Computed values

The band of the bend of OH bonded to Si (2 modes per cell) at the reacting site after the step O-MoCl4* + SiH4 → O-MoHCl3* + SiH3Cl (earlier: MoCl5 binds at O-H and loses Cl as HCl) on α-cristobalite SiO2(101) with 4.9 single silanols per nm² (1.6 nm² cell) was studied in rev-vdW-DF2 (remark: not checked against measurements; the product may have lower forms), where its infrared intensity per cell for polarization perpendicular to the surface equals 66 km/mol.

The band of the symmetric N-H stretch of hydrogen-bonded NH2 bonded to Si (one mode per cell) at the reacting site after the step N-H* + Hf(NMe2)4 → N-Hf(NMe2)3* + HNMe2 on amorphous Si3N4 with 4.3 NH2/nm² and 4.3 NH/nm² (supercell cross-section 1.2 nm²) was studied in r²SCAN+rVV10 (remark: not checked against measurements; one small patch, and a learned potential made the glass; the product may have lower forms), where its infrared intensity per cell for polarization perpendicular to the surface equals 0.9 km/mol.

Within rev-vdW-DF2, the band of the rock of CH3 bonded to C (mixed with the rock of CH3 bonded to N; rock of CH2 bonded to C and N; the higher in wavenumber of 2 such; one mode per cell) at the reacting site after the step Hf(NEtMe)4 → Hf(NEtMe)3* + NEtMe* on clean Si(100)-p(2×2) with buckled dimers (supercell cross-section 1.2 nm²) (remark: not checked against measurements; the product may have lower forms) is found to have an infrared intensity per cell for polarization perpendicular to the surface of 1.5 km/mol.

Within r²SCAN+rVV10, the band of the antisymmetric Mo-Cl stretch of Cl bonded to Mo and Ru (one mode per cell) at the reacting site after the step MoCl3* → MoCl2* + Cl* (earlier: MoCl5 dissociates at its bond to Cl, then the fragment gives Cl to the face) on bare (0001)-oriented Ru (supercell cross-section 1.0 nm²) (remark: not checked against measurements; other bonds also changed, which the equation doesn't show; the product may have lower forms) is found to have an infrared intensity per cell for polarization perpendicular to the surface of 0.1 km/mol.